Ca3Ga2O6 in I4/mmm, +2% uniaxial strain along [100], other dimensions held by HSE → computed smallest direct gap 3.907 eV, median energy of the optical transitions 10.12 eV